Simulation summary

At the DFT (r2SCAN) level, LaZn2Ge2 in I4/mmm shows a n(La 5d) per atom summed over filled states of 2.3, an occupied La 5d band center relative to the Fermi level of -2.95 eV, a n(La 4f) per atom summed over filled states of 0.2, an occupied La 4f band center relative to the Fermi level of -1.51 eV, a n(Zn 3d) per atom summed over filled states of 9.9 and an occupied Zn 3d band center relative to the Fermi level of -7.83 eV. According to r2SCAN shifted to the HSE06 gap + SOC, RbUO3F in P21/m has a photon energy hν at the 1 per micron onset of direct absorption of 3.45 eV, a calculated offset of the absorption onset above the band gap of 0.03 eV, a photon energy hν at the 10 per micron onset of direct absorption of 3.87 eV, a linear absorption coefficient (direct transitions, 589 nm) of 0.00 per μm and an ideal solar cell efficiency for a 0.5 μm thick absorber with direct absorption only of 1.3 %. At the r2SCAN+rVV10 level, Ba4AgAl in P4/mmm shows a n(Ba 5p) per atom summed over filled states of 6.0, an occupied Ba 5p band center relative to the Fermi level of -14.34 eV, a n(Ag 4d) per atom summed over filled states of 9.9, an occupied Ag 4d band center relative to the Fermi level of -4.78 eV, a n(Al 3p) per atom summed over filled states of 2.9 and an occupied Al 3p band center relative to the Fermi level of -1.00 eV. According to hybrid DFT (HSE06), VHCl4 in C2/c has a maximum absolute site-projected moment within V spheres of 1.75 Bohr magnetons. At the DFT (r2SCAN) level, K2N3I in P4/mbm, no. 127 shows a calculated minimum vertical band gap in the presence of SOC of 4.46 eV. According to r2SCAN+U, Mn7V5O16 in P21/c has a conduction-band density-of-states effective mass of 2.3 m0, an effective density of states at the conduction band edge at 300 K of 8.7e+19 per cm³, a separation between the lowest conduction band and the next one of the same spin of 0.12 eV, a mh* of 10 m0, a valence band DOS mass of 8.0 m0 and an effective valence band density of states (300 K) of 5.7e+20 per cm³. At the DFT (r2SCAN) level, Pd4YGe2 in P4_2/mnm, no. 136 shows a volume-specific absorption cross-section σ_abs/V of a small sphere in H₂O (400–700 nm) of 22 μm²/μm³ and a volume-specific absorption cross-section σ_abs/V of a small sphere in H₂O (700–1350 nm) of 4.9 μm²/μm³. At the r2SCAN+U level, K2InPuO6 in Fm-3m shows a calculated direct band gap of 1.84 eV and a calculated E_gap with SO coupling of 1.49 eV. Measurements on Sn2S3 (Pnma) find a band gap of 1.1 eV (single crystal, 300 K, indirect, XPS and IPES). According to hybrid DFT (HSE06), Sn2S3 in P21/m has a calculated direct band gap of 1.20 eV, a calculated E_gap with SO coupling of 0.95 eV and a calculated minimum vertical band gap in the presence of SOC of 1.20 eV. At the r2SCAN+U level, MoTl2F6 in P-3m1, no. 164 shows a ΘCW of -0.82 K. At the hybrid DFT (HSE06) level, PuRb2Cl5 in Pnma, no. 62 shows a calculated direct band gap of 3.48 eV. According to DFT (r2SCAN), alpha-lithium amide has a conduction-band density-of-states effective mass of 0.56 m0, an effective density of states at the conduction band edge at 300 K of 1.1e+19 per cm³, an energy separation between the two lowest conduction bands of 1.67 eV, a mh* of 6.9 m0, a valence band DOS mass of 11 m0 and an effective valence band density of states (300 K) of 9.2e+20 per cm³.